Calculated properties

Task: estimate the harmonic transition-state theory on optB88-vdW//rev-vdW-DF2 result for the reaction Al(CH3O)Cl* → Al(CH3O)* + Cl* on Al-terminated D023-ZrAl3(110) (remark: the same calculation in rev-vdW-DF2 missed its lab check on barriers).
Answer: lg(k_fwd/s⁻¹) at 200 °C 5.4, lg(k_fwd/s⁻¹) at 300 °C 6.6, lg(k_fwd/s⁻¹) at 400 °C 7.5 and log10 of the reverse rate constant in s⁻¹ at 300 °C, per site at unit coverages 11.5

Task: estimate the r²SCAN result for vanadium substituting for Ga in ordered Ga0.75Al0.25P [P-43m, cubic] (alloy with an ordered atomic arrangement).
Answer: vanadium Bader net charge at a total defect charge of +1 1.38 e, vanadium Bader net charge at a total defect charge of 0 1.32 e and vanadium Bader net charge at a total defect charge of -1 1.19 e

Q: What does ωB97M-V/SMD//B3LYP-D4 with 12 explicit outer waters give for the aqueous equilibrium [Ce(H2O)8]³⁺ + C4H2O4²⁻ ⇌ [Ce(C4H2O4)(H2O)8]⁺ (ligand, in any protonation state: maleate) (remark: this method missed its lab check; the method's mean absolute error on like measurements is 2.5 log units)?
A: The log K for binding at 25 °C is 4.6 and the standard molar Gibbs energy of reaction at 25 °C is -26.3 kJ/mol.

Task: estimate the r2SCAN on r2SCAN+rVV10 geometries result for intact adsorbed SiMe2Cl2 on bare Rh(111) surface (θ = 1.01 nm⁻²) (remark: at best metastable, as a reacted form is lower).
Answer: adsorbate-modified work function 3.62 eV

Q: What does r²SCAN give for an In atom (bonded to 5 O; 3.61 Å from the defect) at an O vacancy (charge 0; the missing O was bonded to 1 In and 2 Ga; nearest metals In at 1.8 Å, Ga at 1.8 Å, Ga at 2.7 Å, Ga at 3.0 Å and In at 3.6 Å) in In-Ga-O in the amorphous phase (In:Ga at. ratio 2:1) (remark: not checked against measurements; a learned potential made the glass; the structure isn't a minimum in HSE06; it may ionize in a larger cell; with the core hole its sign may differ)?
A: The initial-state contribution to the In 1s binding energy shift from the average over In atoms in the defect-free film is -0.42 eV and the initial-state In 1s core-level binding energy shift relative to the same atom in the defect-free structure is 0.01 eV.

Task: estimate the HSE06 ΔSCF on r2SCAN+rVV10 geometries result for a C atom (in C6H18N3Zr; bonded to 3 H and N; one of 2 alike) of the adsorbed product of the step O-Zr(NEtMe)3* + NH3 → O-Zr(NH2)(NEtMe)2* + HNEtMe (earlier: Zr(NEtMe)4 binds at O-H and loses NEtMe as HNEtMe) on α-cristobalite SiO2 (101) with silanol number α_OH = 4.9 nm⁻² (single silanols) (θ = 0.61 nm⁻²) (remark: its lab check passed, but had no case like this; the product may have lower forms).
Answer: C 1s core-level binding energy (CLBE, from the surface's pre-adsorption vacuum level, aligned to one measured peak) 290.80 eV

Task: estimate the RPBE at r2SCAN's lattice result for the complex formed by P substituting for Ge and a missing O atom in hexagonal germanium dioxide (charge -1, C1 symmetry, local vibrational mode: the highest of 7, mainly a stretch of O-P) (remark: its lab check passed, but had no case like this).
Answer: harmonic vibrational frequency 1167 cm^-1

Q: What does HSE give for wurtzite Al0.67Sc0.33N co-doped with Mg (2.08% of cation sites) and Si (2.08% of cation sites) (stress-free, Al30Sc16SiMgN48 SQS supercell, one configuration) (remark: the same calculation in r2SCAN+rVV10 missed its lab check)?
A: The kt² is 21.2 %.

Q: What does optB86b-vdW on r2SCAN geometries give for Ru migration by the vacancy mechanism in RhAl [Pm-3m] (starting from Ru on Al's site and a vacancy of Al, whose lowest pair has Ru moved to Rh's site, rich limits set by the pure elements or spontaneous vacancies, ignoring other compounds) (remark: the same calculation in r2SCAN missed its lab check; an upper bound; diffusion in real samples may be far faster)?
A: The activation energy of diffusion with equilibrium vacancies, Rh-rich is 1.92 eV and the activation energy of diffusion with equilibrium vacancies, Al-rich is 3.65 eV.

Q: What does HSE06-D3(BJ)//r2SCAN+rVV10 give for the etch step Cl2(g) → 2 Cl (near the surface, with no covalent bond to it), with none of the surface's bonds parted (the first reaction of Cl2 near the C-C dimer bond of (*C)2(*CH)CH) on diamond(100)-(2×1), with one H on each dimer atom (1.01 nm² cell) (remark: r2SCAN+rVV10 missed its lab check on barriers; a spin crossing wasn't calculated; another bond may react more easily; its electronic state is in doubt)?
A: The intrinsic activation energy (relative to the adsorbed reactant) is 1.85 eV, the E_TS − E_separated reactants is 1.63 eV, the reverse activation barrier, E_a,rev is 0.21 eV and the overall activation energy, taken as the largest climb from any state to a later one is 1.85 eV.

Q: What does LAK on r2SCAN geometries give for an O atom (bonded to 2 In and 1 Ga at 1.87 to 2.16 Å) in In-Ga-Zn oxide (amorphous, 5:1:3 metal atomic ratio) (no defects, quench #6) (remark: such values missed their lab check; a learned potential made the glass)?
A: The ¹⁷O quadrupolar coupling constant C_Q is 5.16 MHz.

Task: estimate the r²SCAN result for the complex formed by C substituting for As and a missing As atom in aluminum arsenide (AlAs) (charge 0, Cs symmetry, local vibrational mode: the 9th highest of 11 found about its light atoms, mostly of atoms other than the defect's C, in a phonon gap) (remark: its lab check passed, but had no case like this; the defect has a further local mode, which wasn't calculated).
Answer: harmonic isotope shift ν(¹³C) − ν(¹²C) for substitution of the defect C atom -1.1 cm^-1

Task: estimate the r2SCAN on HSE06 geometries result for the complex formed by F substituting for O and La substituting for Hf in baddeleyite-type hafnium oxide (charge +1, spin 1/2, on the O site with 3 Hf at a mean 2.08 Å, about C1 symmetry, nucleus: O with 2 Hf at 2.04 to 2.11 Å, 1 O at 2.09 Å and 1 La at 2.35 Å, with the most spin).
Answer: quadrupolar coupling constant χ of oxygen-17 -7.32 MHz and integrated spin magnetization in the atom's Voronoi volume 0.457 electrons

Task: estimate the r²SCAN result for the complex formed by Cu substituting for Ga and Si substituting for Ga in gallium arsenide (GaAs) (global-minimum configuration found for each charge state).
Answer: trap level E_t − E_v (0/−) 0.21 eV, pressure coefficient of the (0/-1) charge transition level with respect to the valence band edge 0 meV/GPa and pressure coefficient of the (0/-1) transition level relative to the conduction band, as depth below the CBM 111 meV/GPa

Task: estimate the DLPNO-CCSD(T)/CBS//B3LYP-D4 plus ωB97M-V/SMD solvation result for water attack on the SiN_x model cluster Si(NH2)2(OH)-NHSiH3 in the aqueous phase with rupture of the Si–N bond (extra explicit H2O: 2, medium: pure water, mechanism: associative) (remark: this method missed its lab check; the change with temperature is unreliable; ωB97M-V's Si-N barriers are far below those from measured etch rates).
Answer: log₁₀(k_TST/s⁻¹) per bond (pure H₂O, 80 °C) 0.4 and log₁₀(k_TST/s⁻¹) per bond (pure H₂O, 160 °C) 1.0

Q: What does optB88-vdW//rev-vdW-DF2 give for the reaction Ru(Me-amd)2(CO)2* → Ru(Me-amd)2(CO)* + CO* on Ru(10-15) precovered with 5.9 O per nm² (1.69 nm² cell, Me-amd: N,N'-dimethylacetamidinate) (remark: the same calculation in rev-vdW-DF2 missed its lab check on clean surfaces' barriers; the layer rearranges into a higher form than its reference, and a lower one may exist; the search may have missed a lower arrangement of the layer; only an estimate, as no saddle converged; it binds differently on the clean surface)?
A: The change in transition-state energy from the clean surface, with both energies relative to the gas is 1.68 eV.